First-principles data

When RhSi2 [Cmce, #64] is calculated with r2SCAN, the density of states at the Fermi energy is 0.19 per eV per atom. When Ba4Mg3Ag [P4/mmm, #123] is calculated with r2SCAN, the interband ε2 at 3 eV is 7.6 and the interband ε2 at 5 eV is 2.8. When RbSrIrCl6 [P312] is calculated with r2SCAN+rVV10, the CBM effective mass is 4.40 m_e. When Cs3HgCd2Br9 [P-3m1, #164] is calculated with r2SCAN+rVV10, the mean atomic volume is 33.5 A^3/atom. We ran r2SCAN on the 151Eu Mössbauer spectrum of Eu2AuGe3 [Fmmm] and found that its mean isomer shift δ with respect to EuF3 is -10.3 mm/s. When K3AcU2O9 [P-3m1] is calculated with r2SCAN, the ⟨q_Bader⟩(K) is 0.87 e, the ⟨q_Bader⟩(Ac) is 2.30 e, the ⟨q_Bader⟩(U) is 2.98 e and the ⟨q_Bader⟩(O) is -1.21 e. When HfNbGa2 [Amm2] is calculated with r2SCAN, the ρλ product along the least favorable axis is 16.5 ×10⁻¹⁶ Ω m². We ran r2SCAN on Ca3Pt4Zn7 [C2/m, #12] and found that its formation energy is -0.68 eV atom⁻¹. We ran r2SCAN on ErCu4Al8 [I4/mmm] and found that its Drude plasma frequency is 4.50 eV, its rms Fermi velocity ⟨v_F²⟩^(1/2) is 6.82 ×10⁵ m/s, its bulk resistivity × electron mean free path is 17.4 ×10⁻¹⁶ Ω m², its plasma frequency along the direction where it is lowest is 4.44 eV, its ωp,max is 4.61 eV and its resistivity–mean free path product along the best axis is 16.3 ×10⁻¹⁶ Ω m². When Ca2Ni4ZnAs3 [P-4m2, #115] is calculated with r2SCAN, the unscreened plasma energy of the conduction electrons is 4.04 eV, the unscreened plasma energy (minimum over polarisation directions) is 3.41 eV, the lowest plasmon energy is 15.63 eV, the −ε′/ε″ (633 nm) is 0.29, the opaque-surface solar absorptance α_sol is 43 % and the visible light transmission (VLT) through a 10 nm film is 38 %. We ran r2SCAN on Mg6Ir2Au [P-3m1] and found that its mean atomic volume is 16.9 A^3/atom. When La2Rh [Cmcm, #63] is calculated with r2SCAN, the ⟨q_Bader⟩(La) is 0.94 e and the ⟨q_Bader⟩(Rh) is -1.89 e.